DFT results

a single Y atom adsorbed on W(110) was studied in DFT (PBEsol) (remark: the same calculation in r2SCAN+rVV10 missed its lab check on metal adatoms), where its E_ad, free-atom reference (negative for exothermic adsorption) equals -5.682 eV.

Within r2SCAN+rVV10, a single Al atom adsorbed on Ir(100) (remark: this method missed its lab check on metal adatoms) is found to have an E_ad, free-atom reference (negative for exothermic adsorption) of -6.005 eV.

Within RPBE, a single Bi atom adsorbed on Pt(111) (remark: the same calculation in r2SCAN+rVV10 missed its lab check on metal adatoms) is found to have an E_ad, free-atom reference (negative for exothermic adsorption) of -3.848 eV.

Within r2SCAN+rVV10, an individual molybdenum adatom on a two-monolayer pseudomorphic zinc film on Cu(100) (remark: this method missed its lab check on metal adatoms; a lower site may have been missed; the adatom is metastable, as it's lower once it enters or rearranges the surface; the adatom is partly embedded, or the surface buckles under it; probably depends on the cell's size; functionals disagree on its spin; the added element's arrangement is assumed) is found to have an E_ad, free-atom reference (negative for exothermic adsorption) of -2.861 eV.

Within rev-vdW-DF2, a single Pd adatom on Si(111), with one F on each top Si atom (remark: the same calculation in r2SCAN+rVV10 missed its lab check on metal adatoms; the adatom is metastable, as it's lower once it enters or rearranges the surface; it lies within the top layers, so is no ordinary adatom; an idealized termination) is found to have an E_ad, free-atom reference (negative for exothermic adsorption) of -3.092 eV.

Within r2SCAN+rVV10, a single W adatom on Ta(110) with 0.25 ML Zn substituted into the top layer (remark: this method missed its lab check on metal adatoms; the added element's arrangement is assumed) is found to have an E_ad, free-atom reference (negative for exothermic adsorption) of -6.307 eV.

a single Co adatom on Ru(0001) with 0.25 ML Zn substituted into the top layer was studied in DFT (PBEsol) (remark: the same calculation in r2SCAN+rVV10 missed its lab check on metal adatoms; the added element's arrangement is assumed), where its E_ad, free-atom reference (negative for exothermic adsorption) equals -4.901 eV.

a single N adatom on bare CoSi2(111), ending in a Si-Co-Si trilayer was studied in rev-vdW-DF2 (remark: not checked against measurements), where its E_ad, free-atom reference (negative for exothermic adsorption) equals -4.926 eV.

a single Mg adatom on bare NiAl(110) was studied in r2SCAN+rVV10 (remark: this method missed its lab check on metal adatoms), where its E_ad, free-atom reference (negative for exothermic adsorption) equals -2.050 eV.

Within rev-vdW-DF2, a single Sn adatom on bare Ti-terminated TiN(111) (remark: the same calculation in r2SCAN+rVV10 missed its lab check on metal adatoms; the program warned about an electronic state) is found to have an E_ad, free-atom reference (negative for exothermic adsorption) of -4.423 eV.

a single Si atom adsorbed on Au(100) was studied in r2SCAN+rVV10 (remark: not checked against measurements), where its E_ad, free-atom reference (negative for exothermic adsorption) equals -5.187 eV.

a single W adatom on Al(111) with 0.25 ML Ge substituted into the top layer was studied in r2SCAN+rVV10 (remark: this method missed its lab check on metal adatoms; the adatom is metastable, as it's lower once it enters or rearranges the surface; functionals disagree on its spin; the added element's arrangement is assumed), where its E_ad, free-atom reference (negative for exothermic adsorption) equals -4.054 eV.